ZrIrPdAl (F-43m), (110) surface, 6.7 Å film | hybrid DFT (HSE06) | density of states within about 0.2 eV of the Fermi energy: 0.370 states/eV per atom
Cs4CrTe4 (I-42m), (110) surface, 10.6 Å film | hybrid DFT (HSE06) | maximum spin magnetic moment on a single atom: 3.083 μ_B
rhombohedral Hf2 Sc1 Zr4 (R-3m) | DFT (r2SCAN) | lattice parameter a: 3.231 Å | c: 54.21 Å | D_calc: 7.793 g/cm^3 | mean NN distance: 3.148 Å | minimum atomic pair distance r_min: 3.134 Å
tetragonal Cu1 Ni1 Si2 Y1 (I-4m2), (100) slab, 5.9 Å film | hybrid DFT (HSE06) | work function Φ: 4.30 eV
trigonal S2 Se1 Sr3 (P-3m1) | hybrid DFT (HSE06) | volume per atom: 28.6 Å³/atom
tetragonal N4 Y1 Zr4 (I4/m), (001) slab, 4.5 Å film | DFT (r2SCAN) | work function Φ: 2.32 eV
triclinic Bi2 C1 N17 (P1), close pair | DD-r2SCANH | calculated largest spacing between adjacent energy levels near the Fermi level: 2.251 eV | calculated ε(lowest unoccupied) − ε(highest occupied): 2.251 eV | net μ_spin per cell: 2 μ_B | maximum spin magnetic moment on a single atom: 0.519 μ_B
Co3Si (P63/mmc), In substituting for Co, 1 in 18 | hybrid DFT (HSE06) (remark: doubtful: it includes the strain energy of another functional's geometry) | substitutional energy: 1.34 eV
orthorhombic Ge1 Mo5 Nb6 (Immm) | PET-OMat-S (machine-learned potential) | lowest zone-center optical phonon frequency (negative if imaginary): 104.4 cm^-1
Ir5Rh4 (Immm), (001) surface, 5.7 Å film | DFT (r2SCAN) | mean NN distance: 2.642 Å | film thickness measured between the outermost atomic centers: 3.712 Å | minimum atomic pair distance r_min: 2.635 Å
Cd2SnO4 (Pbam), Re substituting for Sn, 1 in 4 | DFT-LDA (remark: doubtful: the moment doesn't fit the electron count, so bands are partly filled on this k-mesh) | net μ_spin per cell: 2.604 μ_B | maximum spin magnetic moment on a single atom: 2.007 μ_B
monoclinic Pb5 S1 Se2 Te2 (C2/m), (010) slab, 4.4 Å film | WC | ionisation energy: 4.64 eV
monoclinic Al8 Ge1 Ir2 (C2/m), (010) slab, 14.2 Å film | r2SCAN+SOC | work function Φ: 4.38 eV
tetragonal As1 Ga1 In4 P4 (I-4m2) | DFT (PBEsol) | lattice parameter a: 4.119 Å | c: 29.22 Å | D_calc: 4.875 g/cm^3 | mean NN distance: 2.507 Å | minimum atomic pair distance r_min: 2.414 Å
VSn2S4Se2 (C2/m), sheet, 2 layers | r2SCAN+D3(BJ) | mean NN distance: 2.489 Å | vertical height h between the lowest and highest atoms: 9.350 Å | average interlayer distance d: 5.927 Å
monoclinic Te4 Ti1 Zr1 (P2/m), neutral N in an interstitial position, 48-atom cell, from the pure elements | mBEEF (remark: doubtful: it includes the strain energy of another functional's geometry) | defect formation energy: 0.01 eV
thortveitite-type Lu2Si2O7, Ba atom occupying a Lu lattice site, 1 in 6 | vdW-DF-cx (remark: doubtful: it includes the strain energy of another functional's geometry) | substitutional energy: 4.18 eV
tetragonal Ag1 Ga1 In1 Na1 Te4 (I-4) | DFT (PBEsol) | G_VRH: 9.06 GPa | Young's modulus (Voigt–Reuss–Hill average): 25.06 GPa | ω_max(Γ) of the simulation cell: 214.8 cm^-1 | E_mix (ref. NaAgIn2Te4 and NaAgGa2Te4, both I-42m): -1.823 meV/atom | Poisson's ratio (Hill): 0.383 | longitudinal wave speed cL in a polycrystal: 3.036 km/s
cubic B1 Ru6 Sc1 Ti1 (F-43m) | SOGGA | volume per atom: 13.4 Å³/atom
orthorhombic Al3 As3 Ga2 Sb2 (Imm2), (100) slab, 6.2 Å film | DFT (r2SCAN) | electron affinity: 4.85 eV
tetragonal Fe2 Mn5 Ni3 (P4/mmm) | AM05 | magnetization M: 1.88 Bohr magnetons per atom
W4B3 (C2/m), (110) surface, 11.8 Å film | MS0 | work function Φ: 3.92 eV
In3AlAs4 (P3m1), (11-20) surface, 6.3 Å film | hybrid DFT (HSE06) | calculated Eg^dir: 1.626 eV
tetragonal La1 Ni1 Rh1 Sn2 (P4/nmm), (100) slab, 6.6 Å film | DFT (r2SCAN) | calculated band gap Eg: 0.00 eV
orthorhombic C1 Ge7 (Pmm2) | DFT (r2SCAN) | density of states within about 0.4 eV of the Fermi energy: 0.062 states/eV per atom
orthorhombic As2 Ga1 In4 P3 (Imm2), (100) slab, 6.2 Å film | DFT (r2SCAN) | mean NN distance: 2.488 Å | film thickness measured between the outermost atomic centers: 4.863 Å | minimum atomic pair distance r_min: 2.318 Å
monoclinic As1 K1 S3 (P21), neutral S-on-As antisite, 30-atom cell, from the pure elements | PET-OMat-S (machine-learned potential) | defect formation energy: 1.08 eV
tetragonal Cu8 Ir1 (I4/mmm), (100) slab, 7.6 Å film | DFT (r2SCAN) | mean NN distance: 2.476 Å | film thickness measured between the outermost atomic centers: 6.189 Å | minimum atomic pair distance r_min: 2.413 Å
Cu2ZnSnS4 (I-4) | DFT-LDA | calculated ε(lowest unoccupied) − ε(highest occupied): 0.115 eV
LaYNiCu (Amm2) | hybrid DFT (HSE06) | calculated band gap Eg: 0.00 eV
tetragonal Cs2 O4 Rb1 Tc1 (I-42m) | rSCAN (remark: doubtful: it includes the strain energy of another functional's geometry) | E_mix (ref. Cs3TcO4 and Rb3TcO4, both I-42m): 16.24 meV/atom
tetragonal In1 La1 Y2 (I-4m2), (100) slab, 4.8 Å film | vdW-DF-cx (remark: doubtful: it includes the strain energy of another functional's geometry) | surface energy σ: 1.12 J m⁻²